Computed values

Q: What does PBEsol (partly with r²SCAN force constants) + T-matrix and Boltzmann transport give for Hᵢ in AlAs (aluminum arsenide) (charge state +1, free-carrier scattering neglected, defect concentration 1 × 10²⁰ cm⁻³) (remark: the same calculation in r2SCAN missed its lab check on dopants that give free carriers; the defect's scattering is probably a little low; rough, as an atom is too loosely held to be harmonic)?
A: The average rate of phonon scattering by defects at 0.5 THz is 46 ns⁻¹, the average rate of phonon scattering by defects at 1 THz is 150 ns⁻¹, the average rate of phonon scattering by defects at 1.5 THz is 44 ns⁻¹, the average rate of phonon scattering by defects at 2 THz is 37 ns⁻¹, the average rate of phonon scattering by defects at 3 THz is 47 ns⁻¹ and the average rate of phonon scattering by defects at 4 THz is 38 ns⁻¹.

Task: estimate the PBEsol (partly with r²SCAN force constants) + T-matrix and Boltzmann transport result for Nb on In's site in zinc-blende InP (F-43m) (neutral, 2 unpaired electrons, 1e20 defects/cm³) (remark: the same calculation in r2SCAN missed its lab check; leaves out scattering by the defect's spin or reorientation; from a small supercell, whose images affect the defect strongly).
Answer: average rate of phonon scattering by defects at 0.5 THz 0.027 ns⁻¹, average rate of phonon scattering by defects at 1 THz 0.83 ns⁻¹, average rate of phonon scattering by defects at 1.5 THz 13 ns⁻¹, average rate of phonon scattering by defects at 2 THz 39 ns⁻¹ and average rate of phonon scattering by defects at 3 THz 3.3 ns⁻¹

Q: What does HSE06 (partly with r²SCAN force constants) + T-matrix and Boltzmann transport give for Hf_Be in wurtzite beryllium oxide (charge state +2, free-carrier scattering neglected, defect concentration 1 × 10²⁰ cm⁻³) (remark: the same calculation in r2SCAN missed its lab check on dopants that give free carriers; the defect's scattering is probably a little low; rough, as a distortion around the defect is nearly unstable)?
A: The average rate of phonon scattering by defects at 3 THz is 870 ns⁻¹, the average rate of phonon scattering by defects at 4 THz is 180 ns⁻¹, the average rate of phonon scattering by defects at 6 THz is 100 ns⁻¹, the average rate of phonon scattering by defects at 8 THz is 99 ns⁻¹, the average rate of phonon scattering by defects at 12 THz is 120 ns⁻¹ and the average rate of phonon scattering by defects at 16 THz is 140 ns⁻¹.

Q: What does PBEsol (partly with r²SCAN force constants) + T-matrix and Boltzmann transport give for Gd_Si in zinc-blende silicon carbide (charge state -1, free-carrier scattering neglected, defect concentration 1 × 10²⁰ cm⁻³) (remark: the same calculation in r2SCAN missed its lab check on dopants that give free carriers; the defect's scattering is probably a little low; from a small supercell, whose images affect the defect strongly)?
A: The average rate of phonon scattering by defects at 2 THz is 6.4 ns⁻¹, the average rate of phonon scattering by defects at 3 THz is 770 ns⁻¹, the average rate of phonon scattering by defects at 4 THz is 150 ns⁻¹, the average rate of phonon scattering by defects at 6 THz is 72 ns⁻¹, the average rate of phonon scattering by defects at 8 THz is 100 ns⁻¹ and the average rate of phonon scattering by defects at 12 THz is 78 ns⁻¹.

Q: What does HSE06 (partly with r²SCAN force constants) + T-matrix and Boltzmann transport give for Znᵢ in AlN (aluminum nitride) (charge state +2, free-carrier scattering neglected, defect concentration 1 × 10²⁰ cm⁻³) (remark: the same calculation in r2SCAN missed its lab check on dopants that give free carriers; the defect's scattering is probably a little low)?
A: The average rate of phonon scattering by defects at 2 THz is 2.2 ns⁻¹, the average rate of phonon scattering by defects at 3 THz is 220 ns⁻¹, the average rate of phonon scattering by defects at 4 THz is 170 ns⁻¹, the average rate of phonon scattering by defects at 6 THz is 93 ns⁻¹, the average rate of phonon scattering by defects at 8 THz is 140 ns⁻¹ and the average rate of phonon scattering by defects at 12 THz is 190 ns⁻¹.

Q: What does PBEsol (partly with r²SCAN force constants) + T-matrix and Boltzmann transport give for Y_Mg in MgO (magnesium oxide) (charge state +1, free-carrier scattering neglected, defect concentration 1 × 10²⁰ cm⁻³) (remark: the same calculation in r2SCAN missed its lab check on dopants that give free carriers; the defect's scattering is probably a little low)?
A: The average rate of phonon scattering by defects at 2 THz is 0.71 ns⁻¹, the average rate of phonon scattering by defects at 3 THz is 4.7 ns⁻¹, the average rate of phonon scattering by defects at 4 THz is 33 ns⁻¹, the average rate of phonon scattering by defects at 6 THz is 160 ns⁻¹, the average rate of phonon scattering by defects at 8 THz is 92 ns⁻¹ and the average rate of phonon scattering by defects at 12 THz is 190 ns⁻¹.

Q: What does HSE06 (partly with r²SCAN force constants) + T-matrix and Boltzmann transport give for Asᵢ in Si (silicon) (charge state +1, free-carrier scattering neglected, defect concentration 1 × 10²⁰ cm⁻³) (remark: the same calculation in r2SCAN missed its lab check on dopants that give free carriers; from a small supercell, whose images affect the defect strongly)?
A: The average rate of phonon scattering by defects at 1 THz is 0.51 ns⁻¹, the average rate of phonon scattering by defects at 1.5 THz is 3.9 ns⁻¹, the average rate of phonon scattering by defects at 2 THz is 49 ns⁻¹, the average rate of phonon scattering by defects at 3 THz is 270 ns⁻¹, the average rate of phonon scattering by defects at 4 THz is 180 ns⁻¹ and the average rate of phonon scattering by defects at 6 THz is 160 ns⁻¹.

Task: estimate the HSE06 (partly with r²SCAN force constants) + T-matrix and Boltzmann transport result for N_O in β-gallium oxide (O site (CN = 3, shared by two Ga tetrahedra), charge-neutral, spin 2S = 1, 1x10^20 defects per cm³) (remark: the same calculation in r2SCAN missed its lab check; leaves out scattering by the defect's spin or reorientation; the longest shear waves are probably too slow).
Answer: average rate of phonon scattering by defects at 1 THz 0.021 ns⁻¹

Q: What does PBEsol (partly with r²SCAN force constants) + T-matrix and Boltzmann transport give for Sb_C in diamond (carbon) (neutral charge state, 1 unpaired electron, defect concentration 1 × 10²⁰ cm⁻³) (remark: the same calculation in r2SCAN missed its lab check; leaves out scattering by the defect's spin or reorientation; rough, as its electronic state depends on the k-points; the force constants are rough; sensitive to a small gap between the defect's levels)?
A: The average rate of phonon scattering by defects at 4 THz is 11 ns⁻¹, the average rate of phonon scattering by defects at 6 THz is 720 ns⁻¹, the average rate of phonon scattering by defects at 8 THz is 240 ns⁻¹, the average rate of phonon scattering by defects at 12 THz is 75 ns⁻¹, the average rate of phonon scattering by defects at 16 THz is 100 ns⁻¹ and the average rate of phonon scattering by defects at 24 THz is 120 ns⁻¹.

Task: estimate the HSE06 (partly with r²SCAN force constants) + T-matrix and Boltzmann transport result for Fᵢ in bixbyite indium oxide (Ia-3) (charge state -1, free-carrier scattering neglected, defect concentration 1 × 10²⁰ cm⁻³) (remark: the same calculation in r2SCAN missed its lab check on dopants that give free carriers; the defect's scattering is probably a little low).
Answer: average rate of phonon scattering by defects at 0.5 THz 0.029 ns⁻¹, average rate of phonon scattering by defects at 1 THz 0.38 ns⁻¹, average rate of phonon scattering by defects at 1.5 THz 1.6 ns⁻¹, average rate of phonon scattering by defects at 2 THz 4.4 ns⁻¹, average rate of phonon scattering by defects at 3 THz 22 ns⁻¹ and average rate of phonon scattering by defects at 4 THz 36 ns⁻¹

Task: estimate the HSE06 (partly with r²SCAN force constants) + T-matrix and Boltzmann transport result for Sb_Al in alpha-alumina (R-3c) (charge state 0, 1×10²⁰ defects per cm³) (remark: the same calculation in r2SCAN missed its lab check).
Answer: average rate of phonon scattering by defects at 2 THz 2.5 ns⁻¹, average rate of phonon scattering by defects at 3 THz 34 ns⁻¹, average rate of phonon scattering by defects at 4 THz 460 ns⁻¹, average rate of phonon scattering by defects at 6 THz 130 ns⁻¹, average rate of phonon scattering by defects at 8 THz 150 ns⁻¹ and average rate of phonon scattering by defects at 12 THz 200 ns⁻¹

Q: What does HSE06 (partly with r²SCAN force constants) + T-matrix and Boltzmann transport give for Fe_B in cubic boron arsenide (F-43m) (neutral charge state, 1 unpaired electron, defect concentration 1 × 10²⁰ cm⁻³) (remark: the same calculation in r2SCAN missed its lab check; leaves out scattering by the defect's spin or reorientation; rough, as its spin state depends on the k-points)?
A: The average rate of phonon scattering by defects at 1.5 THz is 930 ns⁻¹, the average rate of phonon scattering by defects at 2 THz is 170 ns⁻¹, the average rate of phonon scattering by defects at 3 THz is 57 ns⁻¹, the average rate of phonon scattering by defects at 4 THz is 160 ns⁻¹, the average rate of phonon scattering by defects at 6 THz is 86 ns⁻¹ and the average rate of phonon scattering by defects at 8 THz is 76 ns⁻¹.

Task: estimate the r²SCAN + T-matrix and Boltzmann transport result for Nb on Zn's site in ZnInGaO4 (R3m) (ordered model, charge +3, no free-carrier scattering, 1e20 defects/cm³) (remark: this method missed its lab check on dopants that give free carriers; the defect's scattering is probably a little low; the real, disordered material conducts heat much less well).
Answer: average rate of phonon scattering by defects at 0.5 THz 0.10 ns⁻¹, average rate of phonon scattering by defects at 1 THz 2.1 ns⁻¹, average rate of phonon scattering by defects at 1.5 THz 20 ns⁻¹, average rate of phonon scattering by defects at 2 THz 160 ns⁻¹, average rate of phonon scattering by defects at 3 THz 74 ns⁻¹ and average rate of phonon scattering by defects at 4 THz 88 ns⁻¹

Task: estimate the HSE06 (partly with r²SCAN force constants) + T-matrix and Boltzmann transport result for Cuᵢ in cubic aluminum phosphide (charge state +1, free-carrier scattering neglected, defect concentration 1 × 10²⁰ cm⁻³) (remark: the same calculation in r2SCAN missed its lab check on dopants that give free carriers; the defect's scattering is probably a little low).
Answer: average rate of phonon scattering by defects at 1 THz 0.27 ns⁻¹, average rate of phonon scattering by defects at 1.5 THz 2.4 ns⁻¹, average rate of phonon scattering by defects at 2 THz 25 ns⁻¹, average rate of phonon scattering by defects at 3 THz 100 ns⁻¹, average rate of phonon scattering by defects at 4 THz 82 ns⁻¹ and average rate of phonon scattering by defects at 6 THz 69 ns⁻¹

Task: estimate the r²SCAN + T-matrix and Boltzmann transport result for Se on O's site in wurtzite ZnO (P63mc) (neutral, 1e20 defects/cm³) (remark: this method missed its lab check).
Answer: average rate of phonon scattering by defects at 1.5 THz 8.3 ns⁻¹, average rate of phonon scattering by defects at 2 THz 86 ns⁻¹, average rate of phonon scattering by defects at 3 THz 45 ns⁻¹ and average rate of phonon scattering by defects at 4 THz 42 ns⁻¹

Task: estimate the PBEsol (partly with r²SCAN force constants) + T-matrix and Boltzmann transport result for Hᵢ in GaAs (gallium arsenide) (charge state +1, free-carrier scattering neglected, defect concentration 1 × 10²⁰ cm⁻³) (remark: the same calculation in r2SCAN missed its lab check on dopants that give free carriers; the defect's scattering is probably a little low; from a small supercell, whose images affect the defect strongly; rough, as an atom is too loosely held to be harmonic).
Answer: average rate of phonon scattering by defects at 0.5 THz 0.14 ns⁻¹, average rate of phonon scattering by defects at 1 THz 5.8 ns⁻¹, average rate of phonon scattering by defects at 1.5 THz 100 ns⁻¹, average rate of phonon scattering by defects at 2 THz 45 ns⁻¹, average rate of phonon scattering by defects at 3 THz 31 ns⁻¹ and average rate of phonon scattering by defects at 4 THz 5.9 ns⁻¹

Q: What does HSE06 (partly with r²SCAN force constants) + T-matrix and Boltzmann transport give for Li_Ge in Ge (germanium) (charge state -3, off-site Li (interstitial–vacancy-like), free-carrier scattering neglected, defect concentration 1×10²⁰ cm⁻³) (remark: the same calculation in r2SCAN missed its lab check on dopants that give free carriers; rough, as its electronic state depends on the k-points; rough, as an atom is too loosely held to be harmonic)?
A: The average rate of phonon scattering by defects at 0.5 THz is 0.28 ns⁻¹, the average rate of phonon scattering by defects at 1 THz is 5.4 ns⁻¹, the average rate of phonon scattering by defects at 1.5 THz is 89 ns⁻¹, the average rate of phonon scattering by defects at 2 THz is 120 ns⁻¹, the average rate of phonon scattering by defects at 3 THz is 120 ns⁻¹ and the average rate of phonon scattering by defects at 4 THz is 100 ns⁻¹.

Q: What does r²SCAN + T-matrix and Boltzmann transport give for N_P in c-boron phosphide (charge state 0, 1×10²⁰ defects per cm³) (remark: this method missed its lab check)?
A: The average rate of phonon scattering by defects at 1.5 THz is 0.012 ns⁻¹, the average rate of phonon scattering by defects at 2 THz is 0.038 ns⁻¹, the average rate of phonon scattering by defects at 3 THz is 0.19 ns⁻¹, the average rate of phonon scattering by defects at 4 THz is 0.57 ns⁻¹, the average rate of phonon scattering by defects at 6 THz is 3.7 ns⁻¹ and the average rate of phonon scattering by defects at 8 THz is 23 ns⁻¹.

Q: What does PBEsol (partly with r²SCAN force constants) + T-matrix and Boltzmann transport give for Hf_Si in zinc-blende Ge₀.₅Si₀.₅ (F-43m) (ordered host, 1×10²⁰ defects per cm³ in charge state 0) (remark: the same calculation in r2SCAN missed its lab check; from a small supercell, whose images affect the defect strongly; the real, disordered material conducts heat much less well)?
A: The average rate of phonon scattering by defects at 0.5 THz is 0.19 ns⁻¹, the average rate of phonon scattering by defects at 1 THz is 6.6 ns⁻¹, the average rate of phonon scattering by defects at 1.5 THz is 360 ns⁻¹, the average rate of phonon scattering by defects at 2 THz is 190 ns⁻¹, the average rate of phonon scattering by defects at 3 THz is 110 ns⁻¹ and the average rate of phonon scattering by defects at 4 THz is 84 ns⁻¹.

Q: What does HSE06 (partly with r²SCAN force constants) + T-matrix and Boltzmann transport give for Na on B's site in BN (F-43m) (charge +1, 3 unpaired electrons, no free-carrier scattering, 1e20 defects/cm³) (remark: the same calculation in r2SCAN missed its lab check on dopants that give free carriers; the defect's scattering is probably a little low; leaves out scattering by the defect's spin or reorientation; from a small supercell, whose images affect the defect strongly)?
A: The average rate of phonon scattering by defects at 3 THz is 3.2 ns⁻¹, the average rate of phonon scattering by defects at 4 THz is 35 ns⁻¹, the average rate of phonon scattering by defects at 6 THz is 250 ns⁻¹, the average rate of phonon scattering by defects at 8 THz is 42 ns⁻¹, the average rate of phonon scattering by defects at 12 THz is 74 ns⁻¹ and the average rate of phonon scattering by defects at 16 THz is 130 ns⁻¹.

Task: estimate the r²SCAN + T-matrix and Boltzmann transport result for As on Ga's site in wurtzite GaN (P63mc) (charge +2, no free-carrier scattering, 1e20 defects/cm³) (remark: this method missed its lab check on dopants that give free carriers; the defect's scattering is probably a little low).
Answer: average rate of phonon scattering by defects at 1 THz 0.0073 ns⁻¹, average rate of phonon scattering by defects at 1.5 THz 0.042 ns⁻¹, average rate of phonon scattering by defects at 2 THz 0.15 ns⁻¹, average rate of phonon scattering by defects at 3 THz 1.2 ns⁻¹, average rate of phonon scattering by defects at 4 THz 7.1 ns⁻¹ and average rate of phonon scattering by defects at 6 THz 34 ns⁻¹

Task: estimate the r²SCAN + T-matrix and Boltzmann transport result for La on Ga's site in zinc-blende GaP (F-43m) (neutral, 1e20 defects/cm³) (remark: this method missed its lab check; rough, as an atom is too loosely held to be harmonic).
Answer: average rate of phonon scattering by defects at 0.5 THz 0.33 ns⁻¹, average rate of phonon scattering by defects at 1 THz 360 ns⁻¹, average rate of phonon scattering by defects at 1.5 THz 24 ns⁻¹, average rate of phonon scattering by defects at 2 THz 38 ns⁻¹ and average rate of phonon scattering by defects at 3 THz 79 ns⁻¹

Task: estimate the HSE06 (partly with r²SCAN force constants) + T-matrix and Boltzmann transport result for the arsenic monovacancy (V_As) in InAs (indium arsenide) (charge state +3, free-carrier scattering neglected, defect concentration 1 × 10²⁰ cm⁻³) (remark: the same calculation in r2SCAN missed its lab check on dopants that give free carriers; the defect's scattering is probably a little low; a lower structure may have been missed; this charge state may not be the stable one).
Answer: average rate of phonon scattering by defects at 0.5 THz 0.84 ns⁻¹, average rate of phonon scattering by defects at 1 THz 26 ns⁻¹, average rate of phonon scattering by defects at 1.5 THz 110 ns⁻¹ and average rate of phonon scattering by defects at 2 THz 100 ns⁻¹